- Pt5Ga3 (Pbam): r2SCAN cell parameter a 5.527 Å, b lattice parameter 10.92 Å, c lattice constant 3.946 Å, density 16.52 g/cm^3, avg. NN distance rNN 2.574 Å, Ga–neighbour distance averaged over the 12 closest atoms 2.782 Å
- PdIr8 (#139): r2SCAN cell parameter a 8.189 Å, c lattice constant 3.854 Å, density 21.13 g/cm^3, avg. NN distance rNN 2.688 Å, minimum interatomic distance 2.671 Å
- PbCaSr (#62), substitutional Ga on the Pb site, 1 in 8: r2SCAN cell parameter a 8.408 Å, b lattice parameter 5.226 Å, c lattice constant 9.654 Å, average distance from the impurity site to the 9 nearest atoms 3.427 Å, relative change in volume per atom -1.048 %
- tantalum disilicide (#153): r2SCAN cell parameter a 4.778 Å, c lattice constant 6.559 Å
- hcp Fe (P63/mmc), Ti substituting for Fe, 1 in 36: PBEsol (remark: doubtful) cell parameter a 2.439 Å, c lattice constant 3.875 Å, average distance from the impurity site to the 12 nearest atoms 2.470 Å, relative change in volume per atom 1.750 %
- TlPd2Se3 (#164), substitutional Pb on the Tl site, 1 in 6: r2SCAN cell parameter a 7.435 Å, average distance from the impurity site to the 6 nearest atoms 3.095 Å
- Zn3IrHf4 (#47): r2SCAN cell parameter a 3.384 Å, b lattice parameter 4.578 Å, c lattice constant 9.080 Å
- AgPt2Se4 (#10), substitutional P on the Se site (next to 1 Ag and 3 Pt), 1 in 16: r2SCAN cell parameter a 6.548 Å, b lattice parameter 7.489 Å, c lattice constant 7.167 Å, average distance from the impurity site to the 4 nearest atoms 2.375 Å, relative change in volume per atom -0.843 %
- Co6Ru (#166), substitutional Ni on the Ru site, 14.3% Ni: PBEsol cell parameter a 2.496 Å, c lattice constant 42.26 Å, average distance from the impurity site to the 12 nearest atoms 2.505 Å, relative change in volume per atom -0.754 %
- PtTeCl2 (#11), substitutional Br on the Cl site (1-fold site), 1 in 16: r²SCAN+rVV10 cell parameter a 7.504 Å, b lattice parameter 3.714 Å, c lattice constant 7.885 Å, average distance from the impurity site to its closest neighbour 2.644 Å, relative change in volume per atom 0.813 %
- Tl2ReCl6 (Fm-3m): r2SCAN (remark: not the ground state) cell parameter a 9.898 Å
- MgSrBa2 (#99): r2SCAN cell parameter a 4.327 Å, c lattice constant 11.14 Å, density 3.078 g/cm^3, avg. NN distance rNN 3.843 Å, minimum interatomic distance 3.630 Å